formula & symmetry & theory & mean distance from In to its 8 nearest neighbours [Å] \\
\hline
Cu$_9$Al$_2$In & Immm, #71 & DFT (PBEsol) & 2.632 \\
Mg$_3$Y$_3$Hg$_3$TlIn$_2$ & Imm2, #44 & DFT (PBEsol) & 3.106 \\